Compound	Case	Functional	Remark	Result
Co(PF3)3 adsorbed on Si-terminated CoSi2(111)	-	optB88-vdW//rev-vdW-DF2	the same calculation in rev-vdW-DF2 missed its lab check	formation energy relative to Co(s), HF(g), PH3(g) and H2(g) -7.38 eV
an O vacancy near the interface of Si2N2O on Si(001)	1.8 Å into the amorphous Si2N2O from interface 2, at a site bonded to 2 Si, Fermi level at the VBM of Si, against O2 molecules	HISS	one site in one model; not checked against measurements	formation energy of the +2 charge state 5.01 eV; formation energy of the 0 charge state 6.00 eV
interstitial H atom near the interface of Al2O3 with GaN(0001)	2.0 Å into the amorphous Al2O3 from interface 2, the N face, (000-1), of GaN against Al2O3, bonded to 1 O at charge +1, bonded to 2 Al at charge -1, Fermi level at the VBM of GaN, against H2 molecules	HISS	one site in one model; its depth differs with its charge; not checked against measurements	formation energy of the -1 charge state 4.00 eV
Rh(cyclo[CH2CHCHCHCHCH]) on the Rh(211) surface	-	r2SCAN+rVV10//rev-vdW-DF2	the same calculation in rev-vdW-DF2 missed its lab check; the slab's lower magnetic state isn't used	formation energy (reference species: Rh(s), CH4(g), H2(g)) 4.64 eV
an O vacancy in amorphous In-Zn oxide (In:Zn = 2:1)	mean over 3 sites with 1 In + 3 Zn around the O site, Fermi level at the conduction band minimum, against ½O2	HSE06	a learned potential made the glass; not checked against measurements	energy required to form the defect in charge state +2 2.21 eV
C on Si's site near the interface of SiO2 on the polar faces of 4H-SiC	3.2 Å into the 4H-SiC from interface 1, the Si face, (0001), of 4H-SiC against SiO2, at a site bonded to 4 C, Fermi level at the VBM of 4H-SiC, against graphite and Si	HSE06	one site in one model; not checked against measurements	formation energy of the +1 charge state 4.49 eV; formation energy of the 0 charge state 4.15 eV; formation energy of the -1 charge state 7.55 eV
cyclic CCH(O)CCHCHCH adsorbed on the Mo(111) surface	-	RPBE//rev-vdW-DF2	the same calculation in rev-vdW-DF2 missed its lab check	formation energy relative to H2O(g), CH4(g) and H2(g) 7.40 eV
Ir(CO)2* on Al/Ir-terminated IrAl(110)	-	RPBE//rev-vdW-DF2	the same calculation in rev-vdW-DF2 missed its lab check	formation energy relative to Ir(s), CH4(g), H2O(g) and H2(g) 3.03 eV
a vacancy of Ta in amorphous Ni50Ta50	mean over sites	RPBE on r2SCAN geometries	not checked against measurements; a learned potential made the glass; only 2 sites gave a value; sites were chosen for an easy hop of the host's atom	defect formation energy with the Ta chemical potential taken from bulk Ta 2.10 eV
N on O's site in amorphous In-Ga-Zn oxide (In:Ga:Zn = 2:1:1)	at an O site originally bonded to Zn at 1.91 Å, Zn at 1.95 Å, In at 2.18 Å, In at 2.28 Å, Fermi level at the conduction band minimum, against ½N2 and ½O2	HSE06	a learned potential made the glass; not checked against measurements, and a related check on crystals missed; one site in one model	energy required to form the defect in charge state +1 5.72 eV; energy required to form the defect in charge state -1 4.05 eV
SiClOCH(CH2N(CH3)2)(CH3) adsorbed on Ni/Si-terminated NiSi(010) (axes b < a < c)	-	RPBE//rev-vdW-DF2	the same calculation in rev-vdW-DF2 missed its lab check; some starts fell apart, so it may be short-lived	formation energy (against CH4(g), NH3(g), H2O(g), SiH4(g), HCl(g) and H2(g)) 4.20 eV
O interstitial in an amorphous In-Ga mixed oxide (In:Ga = 2:1 by moles of metal)	local structure when q = 0: peroxide unit, one O bound to Ga/In at 1.86/2.17 Å, the other to In/In at 2.22/2.52 Å, EC − EF = 0, energy referred to ½O2	HSE06 (relaxed in HSE06)	a learned potential made the glass; not checked against measurements, and a related check on crystals missed; one site in one model	energy required to form the defect in charge state 0 0.91 eV